First-principles data

- a-InGaZnO<sub>4</sub> (cooling rate 270 K/ps), O atom (neighbours Ga at 1.95 Å (which has 5 O), Zn at 2.02 Å (5 O), Zn at 2.04 Å (4 O), In at 2.25 Å (5 O)), defect-free, melt-quenched sample 5: r²SCAN ΔSCF (remark: not checked against measurements; a learned potential made the glass) core-electron binding energy shift ΔCEBE of O 1s from the O mean in the defect-free film -0.17 eV
- silanol-terminated SiO<sub>2</sub> (α-cristobalite, (101) face) with 4.9 single ≡Si–OH sites per nm², O atom (in C6H20HfN3O3Sn; bonded to H, Sn and Hf) of the adsorbed product of the step Sn-O-H* + Hf(NMe2)4 → Sn-O-Hf(NMe2)3* + HNMe2 (earlier: SnCl4 binds at O-H and loses Cl as HCl, then H2O replaces the grafted group's Cl with OH, releasing HCl (three times)), adsorbed at an areal density of 0.61/nm²: HSE06 ΔSCF on r²SCAN+rVV10 geometries (remark: not checked against measurements; the product may have lower forms) ΔBE(O 1s) vs. gas-phase H<sub>2</sub>O (reference O bonded to 2 H) -2.18 eV
- OH-terminated m-HfO<sub>2</sub>(-111) (terminal OH: 2.3 nm⁻², bridging OH: 2.3 nm⁻²), O atom (bonded to H and C; accepting an H bond from O) of intact adsorbed hexafluoroacetylacetone (enol), adsorbed at an areal density of 0.76/nm²: HSE06 ΔSCF on r²SCAN+rVV10 geometries (remark: not checked against measurements; at best metastable, as a reacted form is lower; a bond of the surface opens) core-level O 1s binding-energy shift (relative to O bonded to H and C in gaseous Hhfac) -1.63 eV
- α-Al2O3 (R-3c), P on Al's site, charge -2, atom: O with 3 Al at 1.83 to 1.92 Å and 1 P at 1.94 Å, 1.9 Å from the defect: PBEsol ΔSCF on r²SCAN geometries (remark: such values missed their lab check) O 1s BE shift vs. pristine crystal -1.19 eV
- amorphous Ga-Zn-O with Ga:Zn = 1:5, O atom (of a hydroxyl; neighbours Ga at 1.91 Å (which has 4 O), Zn at 2.02 Å (4 O), Zn at 2.21 Å (4 O); H at 1.015 Å; 1.01 Å from the defect) at interstitial H (charge -1; as a hydroxyl; nearest metals Zn at 2.2 Å, Ga at 2.3 Å, Zn at 2.5 Å, Zn at 2.6 Å and Zn at 2.7 Å): HSE06 ΔSCF on r²SCAN geometries (remark: a learned potential made the glass; metals trap two of the electrons, and in HSE06 such forms are almost never as stable as charge +1; includes a lasting rearrangement of the glass; without the cell's charged background, about 0.2 eV higher per unit of positive charge) core-electron binding energy shift ΔCEBE of O 1s from the O mean in the defect-free film 1.16 eV
- TiN(001)/a-Al<sub>2</sub>O<sub>3</sub>/TiN(001) (+5.2 O/nm²), added O atom (bonded to 4 Ti at 1.90 to 1.91 Å; 3.2 Å into the electrode from the electrode's outer plane) at interstitial O (3.2 Å into the electrode from the electrode's outer plane) in a stack: PBEsol ΔSCF on r²SCAN geometries (remark: atoms' shifts narrowly missed their lab check; one small model of the interface; the stack has a lower, rebuilt form; the shift's zero is unsure by a few tenths of an eV; includes this model's interface dipole) O 1s core-level shift (CLS) referenced to the average binding energy 3 to 5.5 Å from the metal in amorphous Al<sub>2</sub>O<sub>3</sub> with the defect absent -0.14 eV, O 1s ΔBE, initial-state part (ref. mean line 3–5.5 Å from the metal in defect-free a-Al<sub>2</sub>O<sub>3</sub>) 1.65 eV, final-state binding-energy shift ΔE<sub>final</sub> of O 1s w.r.t. the site average in pristine a-Al<sub>2</sub>O<sub>3</sub> at a distance of 3 to 5.5 Å from the metal -1.79 eV